{"compound": "ZrAuCuAl", "space_group": "F-43m", "method": "PBEsol", "compression modulus [GPa]": 147}
{"compound": "MoRu2Ag", "space_group": "P4/mmm", "method": "PBEsol", "compression modulus [GPa]": 224}